Simulation summary

With DFT-r2SCAN, we obtain for ScReSi(10-10) [P-62m, no. 189] a work function of 3.66 eV.
Calculations on LaBiOSe2 [P-3m1, no. 164] with r2SCAN+rVV10 yield a net moment of 0.00 μB/atom.
With DFT-HSE06, we obtain for MgSn2F6 [Pa-3] a theoretical least direct gap of 5.30 eV.
Calculations on ordered LiGa0.5Al0.5Se2 [I-4, no. 82] with HSEsol yield a net moment of 0.00 μB/atom.
Calculations on K2TlH3S3 [R3, no. 146] (start: HSE06) with GW (G0W0@HSE06) yield a theoretical band gap of 4.54 eV.
With DFT-HSE06, we obtain for Li3CuSiSe4 [P-43m] a theoretical least direct gap of 0.54 eV, a density of 3.97 g/cm³ and an energy above competing phases of 223 meV/atom.
With DFT-HSE06, we obtain for Hg3ICl [I4mm, no. 107] a theoretical band gap of 1.59 eV.
With DFT-HSE06, we obtain for MgBe2O3 [Cc, no. 9] an energy of formation of -2.71 eV/atom.
With DFT-HSE06, we obtain for In2ZrF6 [P-3m1, no. 164] a theoretical least direct gap of 2.76 eV.
Calculations on Ca2Rh2As [Fdd2, no. 43] with DFT-r2SCAN yield a density of 5.77 g/cm³, an energy above competing phases of 41 meV/atom, a cohesive energy of 4.41 eV/atom and a states at Fermi level of 0.32 per eV per atom.
With DFT-r2SCAN, we obtain for GdScBi [I4/mmm, no. 139] a volume of 27.8 Å³/atom.
With r2SCAN+rVV10, we obtain for Cs2WBr6 [Fm-3m, no. 225] a density of 5.10 g/cm³, an energy above competing phases of -57 meV/atom and a cohesive energy of 3.41 eV/atom.